First-principles data

formula	symmetry	system	theory	remark	result
tetragonal cobalt platinum germanide (Co4PtGe4)	#139	-	DFT (PBEsol)	-	DOS within ~0.2 eV of EF 0.858 states/eV per atom; spin polarization P close to the Fermi level 9.96 %; largest local magnetic moment (spin contribution) 0.222 Bohr magnetons
beta-GaCo	-	pressure: 10 GPa	HSE06 hybrid DFT	-	DOS within ~0.2 eV of EF 0.256 states/eV per atom; mean Fermi velocity ⟨vF⟩ 3.959 10⁵ m/s
cubic AsTe	#225	-	DFT (PBEsol)	-	DOS within ~0.2 eV of EF 0.497 states/eV per atom; mean Fermi velocity ⟨vF⟩ 15.75 10⁵ m/s
PtPd5As	P4/mmm	-	DFT (PBEsol)	-	formation energy per atom -0.20 eV atom⁻¹
InAl2As3	Imm2	-	SevenNet-0+D3(BJ) (machine-learned potential)	-	elastic Debye temperature θD 270.6 K
orthorhombic iron yttrium oxide (Fe2YO)	#74	uniaxially strained by -0.5% along [010]	DFT (PBEsol)	-	distance from O to its farthest first-shell neighbor 1.931 angstrom; average lateral strain 0.212 %
monoclinic manganese platinum oxide (MnPtO4)	#12	-	r2SCAN+rVV10	-	mean atomic volume 11.0 Å3/atom
hexagonal Zr4O2SbS	#187	under +2.25% shear between [0001] and [1-100]	r2SCAN+SOC	-	DOS within ~0.2 eV of EF 0.488 states/eV per atom; E_strained − E_unstrained 1.946 meV per atom; shear stress 1.716 GPa
orthorhombic IrCoMo4WTa	#25	-	HSE06 hybrid DFT	-	calculated band gap Eg 0.00 eV
rhombohedral intermetallic Y3Ag2Al7	#166	-	DFT-LDA	doubtful: it includes the strain energy of another functional's geometry	formation energy per atom -0.50 eV atom⁻¹
trigonal strontium sodium sulfide (SrNa2S2)	#164	-	PET-OMAD-S (machine-learned potential)	without LO-TO splitting	maximum zone-center phonon frequency (no LO-TO splitting) 229 cm⁻¹
C2H7N3S2	P-1	-	DFT-LDA	doubtful	hole conductivity effective mass (directional harmonic mean) 3.718 m_e